DFT results

With transition-state theory on r²SCAN-D4//PBE0-D3(BJ), we obtain for the gas-phase reaction SiH2(NMe2)2 + NH3 → SiH(NH2)(NMe2)2 + H2 (remark: not checked against measurements; the barrier from the reactants' complex may be much higher) a log10 of the pseudo-first-order rate coefficient (s⁻¹) at 200 °C under 100 Pa of the co-reactant of -12.6, a log10 of the pseudo-first-order rate coefficient (s⁻¹) at 300 °C under 100 Pa of the co-reactant of -10.1 and a log10 of the pseudo-first-order rate coefficient (s⁻¹) at 400 °C under 100 Pa of the co-reactant of -8.4.